Simulation summary

[r2SCAN] Pt₃Ca₂O₈ (space group R3̄m, No. 166): incompressibility = 133 GPa